First-principles data

## Sc3HfPd4 (R-3m)
DFT-PBEsol results
wavenumber of the lowest-lying optical phonon at the Brillouin zone centre (negative if imaginary): 49.87 cm-1

## Y2PTe (P63/mmc, No. 194)
DFT-PBEsol results
wavenumber of the lowest-lying optical phonon at the Brillouin zone centre (negative if imaginary): 78.26 cm-1

## CoAg3Cu2 (C2/m, No. 12)
DFT-r2SCAN results
wavenumber of the lowest-lying optical phonon at the Brillouin zone centre (negative if imaginary): -40.89 cm-1

## BaMg2PtAu (I4mm)
PET-MAD-S 1.6 (machine-learned potential) results
wavenumber of the lowest-lying optical phonon at the Brillouin zone centre (negative if imaginary): 75.28 cm-1

## LaRh2Si2N (I4/mmm, No. 139)
PET-OMat-S (machine-learned potential) results
wavenumber of the lowest-lying optical phonon at the Brillouin zone centre (negative if imaginary): 97.13 cm-1

## Rh4Ni3Ge (I4/mmm, No. 139)
DFT-PBEsol results
wavenumber of the lowest-lying optical phonon at the Brillouin zone centre (negative if imaginary): 117.3 cm-1

## BiNbO4 (Cmc21, No. 36)
DFT-PBEsol results
wavenumber of the lowest-lying optical phonon at the Brillouin zone centre (negative if imaginary): -87.08 cm-1

## YZr2Zn9 (R-3m, No. 166)
DFT-PBEsol results
wavenumber of the lowest-lying optical phonon at the Brillouin zone centre (negative if imaginary): 93.68 cm-1

## Y4HfRh5 (P4/mmm, No. 123)
MACE-MPA-0 (machine-learned potential) results
wavenumber of the lowest-lying optical phonon at the Brillouin zone centre (negative if imaginary): 37.02 cm-1

## Pt4Ag5 (I4/mmm)
EAM (force field) results
wavenumber of the lowest-lying optical phonon at the Brillouin zone centre (negative if imaginary): 65.72 cm-1

## IrRhIn2 (Fm-3m, No. 225)
PET-MAD-S 1.6 (machine-learned potential) results
wavenumber of the lowest-lying optical phonon at the Brillouin zone centre (negative if imaginary): 120.4 cm-1

## CoPd2Ni4 (R3m, No. 160)
EAM (force field) results
wavenumber of the lowest-lying optical phonon at the Brillouin zone centre (negative if imaginary): 48.18 cm-1